Computed values

CaY₂Sb₂ in P4/mbm, #127 by r2SCAN+rVV10 => ε″ (interband, 3 eV) 11, ε″ (interband, 5 eV) 8.3
C10H10N4O8U in P-1 by r2SCAN+rVV10 => NN O–H separation 0.97 angstrom, NN C–H separation 1.08 angstrom, NN C–O separation 1.23 angstrom, NN C–N separation 1.33 angstrom, NN U–O separation 1.77 angstrom
Sr₂Ag₅Sn₃ in Ibam, #72 by DFT-r2SCAN => D(EF) with spin-orbit interaction 0.36 per eV per atom
MnNi₇As₂ in I4/mmm, #139 by DFT-r2SCAN => elastic constant C11 215 GPa, elastic constant C12 135 GPa, elastic constant C13 155 GPa, elastic constant C33 206 GPa, elastic constant C44 94.0 GPa, elastic constant C66 81.1 GPa
U2ClF6 in C2/m by r2SCAN+U => energy separation between the spin-up and spin-down valence band maxima 3.17 eV, energy of the other spin channel's band edge above the conduction band minimum 2.19 eV
CdSb₂H₄F₁₆ in P-1, #2 by r2SCAN+rVV10 => per-atom electron population of the occupied Cd(4d) states 10, centre of gravity of the occupied Cd 4d states with respect to the top of the valence band -4.32 eV, per-atom electron population of the occupied Sb(5s) states 0.6, centre of gravity of the occupied Sb 5s states with respect to the top of the valence band -6.90 eV, per-atom electron population of the occupied Sb(5p) states 0.8, centre of gravity of the occupied Sb 5p states with respect to the top of the valence band -3.49 eV
KCaRu₂O₈ in P-3m1, #164 by DFT-r2SCAN => magnetic moment at the Ru site 0.58 μB
SrZnGa₂Al in I-4m2, #119 by DFT-r2SCAN => elastic constant C11 125 GPa, elastic constant C12 22.1 GPa, elastic constant C13 34.2 GPa, elastic constant C33 130 GPa, elastic constant C44 58.6 GPa, elastic constant C66 40.5 GPa
Pd4Pt2Au in C2/m by DFT-r2SCAN => plasma frequency ωp 4.68 eV, root mean square (RMS) electron velocity on the Fermi surface 2.96 ×10⁵ m/s, ρ0 × λ 8.68 ×10⁻¹⁶ Ω m², min. plasma freq. 4.31 eV, largest intraband plasma frequency 5.00 eV, ρ × λ (best axis) 7.98 ×10⁻¹⁶ Ω m²
Na₂Pb₃ThSe₆ in C2/m, #12 by DFT-HSE06 => calculated bandgap 2.24 eV
La₂Cu₃Ga₄Ge in P-4m2, #115 by DFT-r2SCAN => bare intraband plasma frequency ħω_p 4.58 eV, minimum unscreened plasma energy over polarizations 3.14 eV, lowest bulk plasmon energy 13.49 eV, −ε′/ε″ (633 nm) 0.17, total solar absorptance of an opaque surface 40 %, T_lum (film thickness 10 nm) 23 %
LaYbZn2 in Fm-3m by DFT-r2SCAN => spectral reflectance R(λ) at 450 nm 68 %, spectral reflectance R(λ) at 550 nm 56 %, spectral reflectance R(λ) at 633 nm 55 %, spectral reflectance R(λ) at 650 nm 54 %
calcium metaniobate in Pbam, #55 by r2SCAN shifted to the HSE06 gap => long-wavelength index of refraction 2.13, clamped-ion dielectric permittivity ε(∞) 4.52, 589 nm refractive index 2.19, zero-frequency electronic birefringence Δn(0) 0.120, birefringence at 589 nm 0.140, Abbe number Vd 26; vs experiment: CaNb2O6 (fersmite, Pbcn): refractive index = 2.08 (at 589 nm, middle principal value, natural mineral, about 6 wt% rare-earth oxides and 2 wt% TiO2)
calcium tetraboride in P4/mbm, #127 by DFT-r2SCAN => L* value 60, a* (CIELAB colour) 0.00, b* 1, CIELAB chroma C* 1
ZrNiPd in C2/m, #12 by DFT-r2SCAN => L* value 71, a* (CIELAB colour) 1, b* -5, CIELAB chroma C* 5
Ca₃Th₂ZrN₆ in C2/m, #12 by r2SCAN shifted to the HSE06 gap => calculated absorption onset relative to the band gap 0.17 eV, absorption threshold for vertical transitions at α = 10 μm⁻¹ 2.54 eV, optical absorption coefficient for vertical transitions at a wavelength of 589 nm 0.00 per μm, maximum theoretical PV efficiency for a 0.5-micrometer-thick absorber (direct absorption only) 18.1 %
C₇H₉LiO₉S in P-1, #2 by r2SCAN+rVV10 => magnitude of the S quadrupole coupling constant 3.23 MHz, highest NQR transition frequency for S 1.62 MHz
C₄H₄O₄ in P2₁/c, #14 by DFT-HSE06 => calculated bandgap 4.45 eV
Ti₆WFe₅ in Immm, #71 by DFT-r2SCAN => average partial charge on titanium by Bader partitioning 1.19 e, average partial charge on tungsten by Bader partitioning -1.43 e, average partial charge on iron by Bader partitioning -1.14 e
Cu5Zn in C2/m by DFT-r2SCAN => hyperbolic bandwidth 0.00 eV, interband ε2 averaged over 800–2500 nm 8.8
BiPdIrO₆ in P4₂nm, #102 by DFT-HSE06 => calculated bandgap 0.00 eV
Ba₃Cu₄Al₂ in C2/m, #12 by DFT-r2SCAN => plasma frequency ωp 2.98 eV, root mean square (RMS) electron velocity on the Fermi surface 3.67 ×10⁵ m/s, ρ0 × λ 23.4 ×10⁻¹⁶ Ω m², min. plasma freq. 1.57 eV, largest intraband plasma frequency 4.38 eV, ρ × λ (best axis) 13.1 ×10⁻¹⁶ Ω m²
PbCrIO₆ in P312, #149 by r2SCAN shifted to the HSE06 gap => absorption threshold for vertical transitions at α = 1 μm⁻¹ 3.42 eV, calculated absorption onset relative to the band gap 0.07 eV, absorption threshold for vertical transitions at α = 10 μm⁻¹ 3.57 eV, optical absorption coefficient for vertical transitions at a wavelength of 589 nm 0.00 per μm, maximum theoretical PV efficiency for a 0.5-micrometer-thick absorber (direct absorption only) 1.6 %
YCuSi in P6₃/mmc, #194 by DFT-r2SCAN => spectral reflectance R(λ) at 450 nm 29 %, spectral reflectance R(λ) at 550 nm 47 %, spectral reflectance R(λ) at 633 nm 61 %, spectral reflectance R(λ) at 650 nm 62 %